DFT results

Q: What does r²SCAN give for GdPt2 in Fd-3m?
A: The length of lattice vector a is 7.675 Å.
When it is measured, a = 7.577 Å (C15 Cu2Mg type).